DFT results

Ta6C3N (R3) by r2SCAN meta-GGA -> E_f -0.78 eV atom⁻¹
CuAl2AsSe2 (I-4m2) by WC (remark: doubtful: it includes the strain energy of another functional's geometry) -> E_f -0.53 eV atom⁻¹
TaCu5 (P-62m) by GGA-PBEsol -> E_f 0.09 eV atom⁻¹
NiNb2O6 (nickel niobate) (Cmmm) by HSE06 hybrid DFT (remark: not the ground state) -> calculated band gap E_g 2.87 eV; vs expt.: NiNb2O6 (columbite-type orthorhombic, Pbcn): band gap = 2.2 eV